DFT results

LaPd3 deposited on β-Ga2O3(001)
functional: r²SCAN with HSE06 band edges
remark: this method failed its lab check
n-type Schottky barrier: 0.37 eV
p-type Schottky barrier: 3.82 eV

orthorhombic NiGe(011)/rutile-type IrO2(101) stack
functional: r²SCAN+rVV10
W_sep: 1.78 J/m^2
shortest nearest-neighbor distance across the interface: 1.80 Å
work function difference (film minus the substrate): -0.62 eV

SiO2(101) [P41212]/rhombohedral NiTiO3(0001)
functional: r²SCAN+rVV10 with HSE06 band edges
valence band discontinuity ΔEv (positive if higher in the film): -1.59 eV
conduction band discontinuity ΔEc (positive if higher in the film): 1.80 eV

VC(110) covered by Na(110)
functional: r²SCAN+rVV10
interfacial distance: 1.96 Å

MoSi2-type OsAl2(001)/cubic ZnS(110)
functional: r²SCAN+rVV10 with HSE06 band edges
valence band discontinuity ΔEv (positive if higher in the film): 1.36 eV
conduction band discontinuity ΔEc (positive if higher in the film): -1.01 eV

t-HfO2(001) contacted by cubic SrPd2(100)
functional: r²SCAN+rVV10 with HSE06 band edges
remark: this method failed a lab check: a barrier's change between two metals on one substrate
n-type Schottky barrier: 1.73 eV
p-type Schottky barrier: 4.57 eV

cubic AlAs(110)/monoclinic BiO2(100)
functional: r²SCAN+rVV10 with HSE06 band edges
valence band discontinuity ΔEv (positive if higher in the film): 0.75 eV
conduction band discontinuity ΔEc (positive if higher in the film): 0.42 eV

orthorhombic Bi2GeO5(100)/tetragonal Ba3SiO5(110) stack
functional: r²SCAN+rVV10
W_sep: 1.50 J/m^2
shortest nearest-neighbor distance across the interface: 2.13 Å
interfacial dipole: 1.68 eV

Zr2Cu on H-terminated diamond(001)
functional: r²SCAN
interfacial energy per unit area (γ_int): 1.76 J/m^2

cubic GaN(111)B/cubic BP(111)A, coincidence cell 4
functional: r²SCAN+rVV10 with HSE06 band edges
remark: not checked against measurements
valence band discontinuity ΔEv (positive if higher in the film): -1.93 eV
conduction band discontinuity ΔEc (positive if higher in the film): -0.88 eV

Sr-terminated SrHfO3(101) covered by Mg(0001)
functional: r²SCAN+rVV10
remark: this method failed a lab check: a work of adhesion's change between two substrates
W_sep: 0.76 J/m^2
adhesion work (no more than twice the surface energy of the metal): 0.76 J/m^2
contact angle: 81 degrees

Zr2Si deposited on Si(110), with Sb segregated at the interface
functional: r²SCAN
interfacial energy per unit area (γ_int): 0.82 J/m^2

Ti5Si3 deposited on Si(110), with As segregated at the interface
functional: r²SCAN with HSE06 band edges
remark: this method failed its lab check
n-type Schottky barrier: 0.27 eV
p-type Schottky barrier: 0.85 eV

largely disordered Ba3Hf on a-HfO2, interfacial oxygen 4.5 nm⁻²
functional: r²SCAN with HSE06 band edges
remark: a learned potential made the glass; doubtful
p-type Schottky barrier: 4.613 eV

R-3m AgScO2(01-12) on P4/nmm LaCuOS(001)
functional: r²SCAN+rVV10 with HSE06 band edges
valence band discontinuity ΔEv (positive if higher in the film): -1.54 eV
conduction band discontinuity ΔEc (positive if higher in the film): -0.87 eV

NiSb deposited on β-Ga2O3(100)
functional: r²SCAN
interfacial energy per unit area (γ_int): 1.27 J/m^2

Im-3m Cr(110) on F-43m CdS(110)
functional: r²SCAN+rVV10
remark: this method failed a lab check: work of separation
W_sep: 2.20 J/m^2

tetragonal KAgO(110)/cotunnite-type BaH2(001)
functional: r²SCAN+rVV10 with HSE06 band edges
valence band discontinuity ΔEv (positive if higher in the film): -0.35 eV
conduction band discontinuity ΔEc (positive if higher in the film): -1.27 eV

selenium replacing germanium or silicon at the interface of C49-TiSi2(010) on Si0.5Ge0.5(001), 0.81×10¹⁴ cm⁻²
functional: r²SCAN
remark: an idealized interface; this method failed its lab check
energy of segregation to the interface from within Si0.5Ge0.5: -2.88 eV
ΔE_seg from C49-TiSi2: -2.52 eV
electron Schottky barrier height shift, doped minus undoped: 0.02 eV

orthorhombic Ni2Si(101)/hexagonal MnTe(0001) stack
functional: r²SCAN+rVV10
remark: this method failed a lab check: work of separation
W_sep: 1.64 J/m^2

P63/mmc Sr(10-11) on Ia-3 Mg3P2(110)
functional: r²SCAN+rVV10 with HSE06 band edges
remark: this method failed a lab check: a barrier's change between two metals on one substrate
n-type Schottky barrier: 0.43 eV
p-type Schottky barrier: 1.80 eV

SnO2-terminated BaSnO3(001) covered by Au(001)
functional: r²SCAN+rVV10
interfacial distance: 2.19 Å

4H-CdBr2(0001) [4H polytype] contacted by tetragonal Ti5Si4(100)
functional: r²SCAN+rVV10 with HSE06 band edges
remark: this method failed a lab check: a barrier's change between two metals on one substrate
n-type Schottky barrier: 0.78 eV
p-type Schottky barrier: 3.11 eV

orthorhombic Sr2SnS4(010)/ferroelectric orthorhombic HfO2(110) stack
functional: r²SCAN+rVV10
W_sep: 1.14 J/m^2
shortest nearest-neighbor distance across the interface: 2.26 Å
interfacial dipole: -0.62 eV

hexagonal Zr(0001)/tetragonal CdSnAs2(110) stack
functional: r²SCAN+rVV10
remark: this method failed a lab check: work of separation
W_sep: 2.60 J/m^2

Au deposited on InP(110)
functional: r²SCAN with HSE06 band edges
remark: this method failed a lab check: a barrier's change between two contacts on one III–V crystal; this method failed a lab check: a barrier's change between two nitrides or other such compounds on Si or Ge
n-type Schottky barrier: 0.53 eV
p-type Schottky barrier: 0.81 eV
expt.: Au on InP: Schottky barrier for electrons 0.53 eV ((001) face, n-type, laterally homogeneous contact, from barrier versus ideality factor), Schottky barrier for holes 0.77 eV

Cu3Au-type VIr3(100)/pyrite-type PdAs2(100) stack
functional: r²SCAN+rVV10
W_sep: 3.64 J/m^2
shortest nearest-neighbor distance across the interface: 2.40 Å
work function difference (film minus the substrate): 0.15 eV

NiSi2 on CdZnTe2(001)
functional: r²SCAN with HSE06 band edges
remark: this method failed a lab check: a barrier's change between two contacts on one III–V crystal; this method failed a lab check: a barrier's change between two nitrides or other such compounds on Si or Ge
n-type Schottky barrier: 0.68 eV
p-type Schottky barrier: 0.79 eV

RhSi deposited on Si(001), with Al segregated at the interface
functional: r²SCAN
interfacial energy per unit area (γ_int): 1.14 J/m^2

orthorhombic AuSn4(001)/orthorhombic CoB(001) stack
functional: r²SCAN+rVV10
W_sep: 2.55 J/m^2
shortest nearest-neighbor distance across the interface: 2.19 Å
work function difference (film minus the substrate): -0.99 eV

tetragonal TiAl3(001)/tetragonal MnO2(100) stack
functional: r²SCAN+rVV10
shortest nearest-neighbor distance across the interface: 1.78 Å

Fm-3m Ag(111) on Fm-3m K2S(111)
functional: r²SCAN+rVV10
shortest nearest-neighbor distance across the interface: 3.18 Å
interfacial dipole: 1.65 eV